crystal  system  functional  remark  ΔG_RC relative to isolated reactants (T = 25 °C) [kJ/mol]  first transition-state free energy with respect to infinitely separated reactants (germanium–fluorine bond formation and hydrogen transfer, 25 °C) [kJ/mol]  relative Gibbs energy of intermediate 1 (adduct, 25 °C, separated reactants = 0) [kJ/mol]  Gibbs energy ΔG of the 2nd intermediate (addition complex) relative to the infinitely separated reactants at 25 °C [kJ/mol]  ΔG(25 °C) for separated reactants → TS3 (H transfer accompanying Ge–O formation) [kJ/mol]  Gibbs free energy change for forming the third intermediate (adduct) from the isolated reactants at 25 °C [kJ/mol]
the aqueous cleavage of the Ge-O bond of GeCl3-OGeH3 (a cluster model of GeO2) by HF with H3O⁺  3 further explicit waters, etchant at 1 mol/L, its parts already together, associative path  ωB97M-V/C-PCM//B3LYP-D4  this method missed its lab check  50.5  59.7  52.2  44.0  46.8  39.8